- Cu2Sb-type MnAlGe in P4/nmm, Ti substituting for Mn, 1 in 8: r²SCAN+rVV10 substitution energy -0.5 eV
- ScZr4TiSi4 in P4/m, Ge substituting for Si, 1 in 16: r2SCAN substitution energy 0.1 eV
- La2ScIr4Sb3 in C222, Cu substituting for Ir (site 1 of 3), 1 in 12: HSE06 substitution energy 0.5 eV
- YVO₄ (yttrium vanadate) in I4₁/amd, Y-site Na, 1 out of 6: HSE06 (remark: doubtful: it includes the strain energy of another functional's geometry) substitution energy 11.7 eV
- Ag₂SeTe₂ in P-1, Te-site S, 1 out of 14: PBEsol substitution energy -0.1 eV
- PtS₃Se₅Sn₃ in P3m1, Pt-site Bi, 1 out of 4: PET-OMat-S (machine-learned potential) (remark: doubtful: it includes the strain energy of another functional's geometry) substitution energy 1.0 eV
- antiperovskite OSnSr₃, Sn-site As, 1 out of 7: BEEF-vdW (remark: doubtful: it includes the strain energy of another functional's geometry) substitution energy 0.0 eV
- chalcopyrite-type zinc germanium diphosphide, Zn-site Cu, 1 out of 10: HSE06 (remark: doubtful: it includes the strain energy of another functional's geometry) substitution energy 1.4 eV
- Pt₂Si (diplatinum silicide) in I4/mmm, Pt-site Zn, 1 out of 16: PBEsol substitution energy 1.5 eV
- Ta2GaC MAX phase in P63/mmc, As substituting for Ga, 1 in 8: r2SCAN (remark: doubtful) substitution energy 0.6 eV
- FrAuCl3 in I4/mmm, S substituting for Cl (site 1 of 2), 1 in 24: PBEsol substitution energy 2.3 eV
- GeBi2Te4 in R-3m, Rh substituting for Ge, 1 in 4: r²SCAN+rVV10 substitution energy 0.3 eV
- Al₄MoTi in I-4m2, Mo-site Mn, 1 out of 4: HSE06 substitution energy 0.1 eV
- ilmenite-type calcium metastannate, Sn-site Sc, 1 out of 8: PET-OMat-S (machine-learned potential) substitution energy -3.2 eV
- rocksalt scandium monoselenide, Sc-site Ta, 1 out of 16: PET-OMAD-S (machine-learned potential) substitution energy 3.6 eV
- Pt₄Zr₃ in R-3, Pt-site Co (site 1 of 3), 1 out of 16: PET-OMat-S (machine-learned potential) substitution energy 1.2 eV